Ru: the Ru(0001) surface with 1 Cl, 1 O and 2 H added, structure 66ed1b by r2SCAN -> E − E_start -0.34 eV
NiGe2 (Fm-3m) by r2SCAN -> V/N 15 Å3/atom